First-principles data

Q: What does r²SCAN give for iron replacing nickel in hexagonal Co-Pd-Ni compound CoPd<sub>2</sub>Ni (P-6m2) (substituted fraction x = 1/9)?
A: The lattice parameter a is 2.677 angstrom, the unit-cell parameter c is 8.476 angstrom, the average bond length at the dopant site (12 nearest neighbors) is 2.646 angstrom and the relative change in mean atomic volume is 0.043 %.

Q: What does r²SCAN give for iodine replacing tellurium (next to 2 Sb and 1 Y) in monoclinic YK<sub>2</sub>SbTe<sub>4</sub> (P2/m) (substituted fraction x = 1/16)?
A: The lattice parameter a is 7.836 angstrom, the cell length b is 4.587 angstrom, the unit-cell parameter c is 8.526 angstrom, the average bond length at the dopant site (3 nearest neighbors) is 3.350 angstrom and the relative change in mean atomic volume is 1.601 %.

Task: estimate the r²SCAN result for tetragonal Ni-Au-In compound Ni<sub>2</sub>AuIn (P4/mmm).
Answer: lattice parameter a 3.999 angstrom and unit-cell parameter c 3.593 angstrom

Q: What does r²SCAN give for Au substituting for Ni (4-fold site) in Ni5B3 (Fmmm) (1 in 20)?
A: The lattice parameter a is 7.387 angstrom, the cell length b is 7.404 angstrom, the unit-cell parameter c is 10.20 angstrom, the average bond length at the dopant site (4 nearest neighbors) is 2.202 angstrom and the relative change in mean atomic volume is 3.385 %.

Q: What does r²SCAN give for gold replacing cobalt in L21 AlCo<sub>2</sub>Ta (substituted fraction x = 1/16)?
A: The lattice parameter a is 5.971 angstrom, the average bond length at the dopant site (8 nearest neighbors) is 2.682 angstrom and the relative change in mean atomic volume is 2.554 %.

Task: estimate the r²SCAN result for magnesium replacing indium in rhombohedral FeInB<sub>2</sub>O<sub>6</sub> (R-3) (substituted fraction x = 1/7) (remark: not the ground state).
Answer: lattice parameter a 4.724 angstrom, unit-cell parameter c 14.96 angstrom, average bond length at the dopant site (6 nearest neighbors) 2.150 angstrom and relative change in mean atomic volume -0.906 %

Task: estimate the GGA-PBEsol result for hafnium replacing calcium in tetragonal Ca-Sc-Sn compound CaScSn<sub>6</sub> (P4/mmm) (substituted fraction x = 1/4).
Answer: lattice parameter a 4.622 angstrom, unit-cell parameter c 9.131 angstrom, average bond length at the dopant site (12 nearest neighbors) 3.233 angstrom and relative change in mean atomic volume -1.010 %

Q: What does r²SCAN give for tetragonal Fe-Co-Pt-Ni compound Fe<sub>6</sub>CoPt<sub>2</sub>Ni (P4mm)?
A: The lattice parameter a is 2.763 angstrom, the unit-cell parameter c is 16.38 angstrom, the crystallographic density D<sub>x</sub> is 11.19 g/cc, the mean NN distance is 2.525 angstrom and the minimum distance between any two atoms is 2.439 angstrom.